Simulation summary

formula, symmetry, case, functional, remark, result
Ba3HfO5, I4/mcm, -, LDA, -, calculated band gap Eg 2.44 eV
Mg4ZrSnO8, P2/m, "substitutional bismuth on the magnesium site (site 2 of 2), 12.5% Bi", r²SCAN, -, calculated width of the largest electronic gap close to EF 3.159 eV; calculated gap between the highest occupied and lowest unoccupied levels 0.000 eV
Ga5As3Sb2, Cm, -, PBEsol+D3, -, calculated gap between the highest occupied and lowest unoccupied levels 0.000 eV
Fe3Ge, Pm-3m, "(111) surface, 4.1 Å film", PBE, doubtful: it includes the strain energy of another functional's geometry, surface formation energy 1.50 J/m2